| Compound | Space group | Case | experimental value | Method | Result |
|---|---|---|---|---|---|
| Na3VB6O13 | P212121 | on the r2SCAN structure | - | r2SCAN with its own U and V | calculated energy band gap 5.1 eV |
| Ba4Ru3O10 | Cmce | - | - | HSE06+D3 | atomic volume 14 Å³ per atom |
| GaMo4S8 | F-43m | - | - | DFT (PBE) | calculated energy band gap 0.0 eV |
| cubic V3Si | - | - | a = 4.712 Å | MS2 | lattice parameter along the a axis 4.673 Å |